Computed values

- triclinic BaAuS6 (P-1): r2SCAN+rVV10 elastic constant (C45) 2.8 GPa, elastic constant (C46) 0.6 GPa, elastic constant (C56) 2.5 GPa
- Sc4Bi3As (Cmmm): r2SCAN+rVV10 elastic constant (C11) 125 GPa, elastic constant (C12) 26.9 GPa, elastic constant (C13) 64.7 GPa, elastic constant (C22) 161 GPa, elastic constant (C23) 27.4 GPa, elastic constant (C33) 122 GPa
- monoclinic La2YIn3Te6 (C2/m): r2SCAN+rVV10 elastic constant (C44) 27.8 GPa, elastic constant (C55) 27.8 GPa, elastic constant (C66) 20.0 GPa, elastic constant (C15) -12.3 GPa, elastic constant (C25) 12.4 GPa, elastic constant (C35) 0.1 GPa
- monoclinic Sc4Mg5Ni2 (P2/m): r²SCAN elastic constant (C11) 87.3 GPa, elastic constant (C12) 31.4 GPa, elastic constant (C13) 27.9 GPa, elastic constant (C22) 85.7 GPa, elastic constant (C23) 34.1 GPa, elastic constant (C33) 113 GPa
- CuCrTiS4 (Imma): r²SCAN elastic constant (C44) 48.3 GPa, elastic constant (C55) 44.3 GPa, elastic constant (C66) 35.7 GPa
- orthorhombic Ba3Pd4Si4 (Immm): r²SCAN elastic constant (C44) 26.8 GPa, elastic constant (C55) 27.7 GPa, elastic constant (C66) 28.2 GPa
- monoclinic Sr2Ag3Sn2 (C2/m): r²SCAN elastic constant (C11) 75.0 GPa, elastic constant (C12) 32.1 GPa, elastic constant (C13) 20.6 GPa, elastic constant (C22) 88.3 GPa, elastic constant (C23) 29.6 GPa, elastic constant (C33) 70.6 GPa
- rhombohedral Sn3IrS8 (R-3m): r2SCAN+rVV10 elastic constant (C11) 146 GPa, elastic constant (C12) 47.4 GPa, elastic constant (C13) 16.5 GPa, elastic constant (C33) 42.1 GPa, elastic constant (C44) 0.8 GPa, elastic constant (C14) -5.3 GPa